Calculated properties

compound; space group; case; measured; functional; remark; result
LuPdZn; P-62m; -; -; DFT-r2SCAN; -; formation energy -0.75 eV atom⁻¹
LaTh2 intermetallic; P-3m1; -; -; linear response in PBEsol; -; total EPC strength 1.07
stibiocolumbite (NbSbO4); -; -; density = 5.728 g/cm³ (stibiocolumbite, calculated from X-ray cell); r2SCAN+rVV10; -; "crystallographic density Dx 5.77 g/cc; energy relative to the most stable decomposition products -36 meV per atom; cohesive energy Ec 5.84 eV atom⁻¹"
SiF2; C2/m; -; -; r2SCAN+rVV10; -; formation energy -2.63 eV atom⁻¹
ScZn2; Imma; -; -; DFT-r2SCAN; -; cell volume per atom 17.1 A^3/atom
cesium niobium sulfide CsNb9S18; P-6m2; -; -; DFT-r2SCAN; the magnetic order is undecided; net magnetic moment μ 0.07 μB/atom
rhodium telluride RhTe2; Fm-3m; -; RhTe2 (pyrite, Pa-3): density = 8.89 g/cm³ (polycrystal, X-ray density from lattice parameter); DFT-r2SCAN; -; "crystallographic density Dx 8.28 g/cc; energy relative to the most stable decomposition products 353 meV per atom; cohesive energy Ec 3.44 eV atom⁻¹; Fermi-level density of states 0.36 per eV per atom"
radium nickel palladium hydride Ra2NiPdH6; I4/mmm; -; -; DFT-r2SCAN; -; "crystallographic density Dx 7.40 g/cc; energy relative to the most stable decomposition products 17 meV per atom; cohesive energy Ec 3.01 eV atom⁻¹"
CrSI; P42/mmc; -; -; DFT-r2SCAN; -; net magnetic moment μ 1.00 μB/atom
Ge2ON2; Pbcn; -; -; DFT-r2SCAN; -; net magnetic moment μ 0.00 μB/atom
Bi2ICl; C2/m; gap: HSE06, wavelength: 589, thickness: 500; -; an independent-particle absorption spectrum (r2SCAN+rVV10, shifted to HSE06's gap); -; "computed blueshift of the optical absorption onset from the electronic band gap 0.25 eV; polarization anisotropy of the absorption onset 0.44 eV; α(589 nm) 9.59 per μm; photovoltaic efficiency limit for an absorber thickness of 500 nm 26.3 %; refractive index at a wavelength of 589 nm 3.41; birefringence at 589 nm 0.438"
silver niobium oxide AgNbO3; R3c; -; -; DFT-r2SCAN; -; r2SCAN high-frequency relative permittivity 6.06
rubidium cobalt arsenide RbCo2As2; I4/mmm; -; -; phonons alone in r2SCAN, at 300 K; -; mean free path of conduction electrons at 300 K with the r2SCAN meta-GGA 11.2 nm
Cs2PdAt6; I4/mmm; -; -; r2SCAN+rVV10; -; net magnetic moment μ 0.00 μB/atom
TiCo2Rh intermetallic; P4/mmm; -; -; DFT-r2SCAN; -; formation energy -0.37 eV atom⁻¹
Tl2MoO4; C2; -; -; DFT-r2SCAN; -; "maximum zone-center phonon frequency without the nonanalytic correction 897 cm-1; position of the strongest Raman peak between 120 and 400 cm⁻¹ 294 cm-1; Raman scattering efficiency of the strongest peak in the 120–400 cm⁻¹ range 205.5 10⁻⁹ per cm and steradian; differential Raman cross-section per unit volume summed over all non-LO lines between 120 and 400 cm⁻¹ 671.9 10⁻⁹ per cm and steradian; area of the most intense Raman band in the 120–400 cm⁻¹ range as a percentage of the full-spectrum area 14 %"
barium telluride BaTe; Cmcm; -; BaTe (Fm-3m): density = 5.13 g/cm³ (298 K), cohesive energy = 707 kJ/mol (heats of formation); r2SCAN+rVV10; -; "crystallographic density Dx 5.49 g/cc; energy relative to the most stable decomposition products 103 meV per atom; cohesive energy Ec 4.38 eV atom⁻¹"
YbCuAl intermetallic; P-62m; -; -; PBEsol, Reuss's bound at 300 K; -; PBEsol Reuss bulk modulus KR at 300 K 71 GPa
K3PtAu2 intermetallic; Cmcm; -; -; r2SCAN+rVV10; -; cell volume per atom 32.4 A^3/atom
thallium bismuth chloride TlBiCl4; P2/c; -; -; DFT-HSE06; -; computed Eg^dir 4.23 eV
BeGeO3; C2/m; -; -; DFT-r2SCAN; -; net magnetic moment μ 0.00 μB/atom
potassium mercury tin fluoride K3Hg6Sn4F23; C2/m; -; -; r2SCAN with independent particles and HSE06's gap, at 589 nm; -; "double refraction at 589 nm (if that is longer than the direct-gap wavelength) 0.558; refractive index at 589 nm (for photon energies below the direct gap) 1.85"
Cu2AgAu7AlO2; P3m1; -; -; r2SCAN+rVV10; -; cell volume per atom 14.6 A^3/atom
Nb2Se3Cl4; P1; -; -; DFT-HSE06; -; computed Eg^dir 2.29 eV
Hf2S; P-3m1; -; -; DFT-PBEsol; -; "phonon-limited electrical resistivity at 300 K in the lowest-resistivity direction 14.23 uOhm cm; ρ_max/ρ_min over crystal directions 2.20; resistivity due to phonon scattering at 77 K, calculated with Ziman's formula 3.78 uOhm cm; phonon-limited (1/ρ)(dρ/dT) at T = 300 K 0.36 % per K; Drude relaxation time at 300 K 18.0 fs; ħω_p (PBEsol) 3.48 eV"
rubidium niobium chloride RbNbCl6; F-43m; -; -; r2SCAN+rVV10; -; "crystallographic density Dx 2.70 g/cc; energy relative to the most stable decomposition products 26 meV per atom; cohesive energy Ec 3.73 eV atom⁻¹"
Sr2Tl3In3; P-6m2; -; -; DFT-r2SCAN; -; net magnetic moment μ 0.00 μB/atom
wollastonite-type CaGeO3; -; gap: G0W0; -; the Bethe-Salpeter equation (on r2SCAN's bands); -; "BSE-calculated electron–hole binding energy of the lowest-lying spin-singlet exciton 0.854 eV; energy separation from S1 to the first bright excitonic state 0.000 meV; energy difference ΔE between the first non-dark singlet state and the lowest singlet state 0.000 meV; total oscillator strength of the lowest bright exciton 0.22 per nm³; oscillator strength of the first bright exciton along its strongest polarization direction 0.7 per nm³; energy of the lowest singlet exciton relative to the lowest triplet 233.2 meV"
NdNiAs; P63/mmc; compare: mixture; -; LDA against the same mixture; -; LDA energy relative to the mixture of competing phases -64 meV per atom
AlVO4; Fd-3m; -; -; DFT-HSE06; -; computed band-gap energy 4.38 eV
NbPdAu2 intermetallic; Pmmn; -; -; DFT-r2SCAN; -; "crystallographic density Dx 14.76 g/cc; energy relative to the most stable decomposition products 37 meV per atom; cohesive energy Ec 4.54 eV atom⁻¹; Fermi-level density of states 0.66 per eV per atom"
MgAuAl intermetallic; F-43m; wavelength: 633, thickness: 10; -; DFT-PBE; -; "minimum principal-axis plasma energy ħω_p,min 7.53 eV; optical transmission window width above the lowest-energy plasmon 0.00 eV; reflectivity at 633 nm 86 %; localized surface plasmon resonance quality factor −ε1/ε2 at 633 nm 3.08; color coordinate L* 90; a* -6"